Q: What does DD-r2SCAN give for F on O's site next to Y on Ge's site in alpha-quartz GeO2 (space group P3121) (in its lowest form at each charge) (remark: not checked against measurements)?
A: The lowest principal value of the elastic dipole (positive if it expands the crystal) (charge 0) is 1.5 eV, the middle principal value of the elastic dipole (positive if it expands the crystal) (charge 0) is 5.4 eV and the highest principal value of the elastic dipole (positive if it expands the crystal) (charge 0) is 7.9 eV.

Q: What does DFT-PBEsol give for randomly distributed In_Si substitutional defects in CoSi₂ (cobalt silicide) (space group Fm-3m) (12.1 defects per 100 lattice sites, i.e. 18% of the Si sublattice)?
A: The root-mean-square displacement of the atoms from their lattice sites is 0.31 Å and the largest principal strain against the perfect crystal at equal volume (in any cell, uncertain by up to 2 points) is 1.5 %.